Calculated properties

| crystal | symmetry | system | theory | remark | result |
|---|---|---|---|---|---|
| Zr4CoNi | I422 | - | HSE12 | - | theoretical band gap 0.00 eV |
| monoclinic La-Pt-Cu-Ga compound LaPt₄CuGa₂ | C2/m, no. 12 | - | r2SCAN | - | formation energy -0.79 eV/atom |
| hexagonal Pu-Ga compound PuGa₂ | P6/mmm, no. 191 | - | WC | - | density of states within about 0.2 eV of the Fermi level 1.884 states/eV per atom; mean Fermi velocity 1.505 10⁵ m/s; spin polarisation near the Fermi level 67.90 %; largest spin moment on one atom 4.922 μB |
| rhombohedral Nb-Ta-Co-Ir compound NbTaCo₃Ir | R3m, no. 160 | - | r2SCAN | doubtful | volume 13.7 Å³/atom |
| tetragonal PtGe₄S₃Te₂ | I4mm, no. 107 | - | rSCAN | - | density of states within about 0.2 eV of the Fermi level 0.317 states/eV per atom |
| cubic Ti-Pd-Pb compound TiPdPb | F4̄3m, no. 216 | - | EAM (force field) | without LO-TO splitting | highest zone-center phonon frequency 163 cm-1 |
| triclinic KAuSe₂O₈ | P1̄, no. 2 | - | MACE-MPA-0 (machine-learned potential) | - | volume 19.5 Å³/atom |
| RbPbBi | P63mc | +3% biaxial strain in the (11-20) plane, other dimensions held | GW (G₀W₀@HSE06) | - | theoretical band gap 0.39 eV |
| tetragonal Sc-Mn-Cu compound ScMnCu₂ | P4/mmm, no. 123 | - | PBEsol | - | orbital moment of the most magnetic element 0.028 μB |
| rhombohedral C₆F₁₅P | R3̄, no. 148 | 4.5 GPa | r²SCANh | - | theoretical band gap 5.91 eV |
| Cd₄Se₃Te | - | two-dimensional crystal | PBEsol | - | formation energy -0.30 eV/atom |
| orthorhombic Hf₂Ru₂SiGe₃ | Amm2, no. 38 | - | PET-OMat-S (machine-learned potential) | - | formation energy -0.41 eV/atom |